Simulation summary

amorphous form of InGaZnO4, Zn atom (bonded to 4 O; 3.57 Å from the defect) at an O vacancy (charge +2; the missing O was bonded to 1 In, 1 Ga and 1 Zn; nearest metals Ga at 2.1 Å, Zn at 2.1 Å, In at 2.5 Å, Ga at 3.0 Å and Zn at 3.4 Å) | HSE06 on r2SCAN geometries (remark: such values missed their lab check; a learned potential made the glass) | nuclear quadrupole coupling constant C_Q of ⁶⁷Zn: 23.8 MHz